Simulation summary

Compound & Space group & Case & Theory & Remark & Result \\
\hline
Pb2Cs2Cl5Br & #65 & - & PET-OMat-S (machine-learned potential) & - & E_f -1.66 eV atom⁻¹ \\
SbFeNi2O6 & #146 & -1% (0001) biaxial strain & GGA-PBE & - & calculated E_gap 0.00 eV \\
Y3Sc4N7 & #12 & - & GGA-PBEsol & without LO-TO splitting & top zone-centre optical mode 609 cm⁻¹ \\
ThLi2N2 & #147 & P = 3 GPa & HSEsol & - & calculated E_gap 3.16 eV \\